First-principles data

With r2SCAN, we obtain for Na(Ga) in luzonite Ga0.75Al0.25As in P-43m (ordered alloy) (remark: the spin is unsure) a number of unpaired electrons per defect of charge 0 of 2, a number of unpaired electrons per defect of charge -1 of 1, a number of unpaired electrons per defect of charge -2 of 0.0, a local magnetic moment on the Na atom in charge state 0, within its PAW sphere of 0.02 Bohr magnetons and a local magnetic moment on the Na atom in charge state -1, within its PAW sphere of 0.01 Bohr magnetons.
Calculations on Sb(Se) in ordered Mg0.5Zn0.5Se in P-4m2 (ordered alloy) with r2SCAN+rVV10 (remark: the spin is unsure) yield a number of unpaired electrons per defect of charge +3 of 0.0, a number of unpaired electrons per defect of charge +2 of 1, a number of unpaired electrons per defect of charge 0 of 1, a number of unpaired electrons per defect of charge -1 of 0.0, a local magnetic moment on the Sb atom in charge state +2, within its PAW sphere of 0.32 Bohr magnetons and a local magnetic moment on the Sb atom in charge state 0, within its PAW sphere of 0.29 Bohr magnetons.